Calculated properties

Formula; Case; Functional; Remark; Gain of s electrons in the atom's sphere (relative to the same atom without the defect)
amorphous Ga-Zn oxide (Ga:Zn = 1:1); "Zn atom (with a share of the trapped electrons; neighbours O at 1.87, 2.13 and 2.18 Å; nearest metal Ga at 2.48 Å; 1.41 Å from the defect) at an O vacancy (charge 0; the missing O was bonded to 1 Ga and 2 Zn; nearest metals Zn at 1.4 Å, Ga at 1.7 Å, Zn at 1.9 Å, Ga at 3.1 Å and Ga at 3.4 Å)"; r2SCAN; a learned potential made the glass; 0.08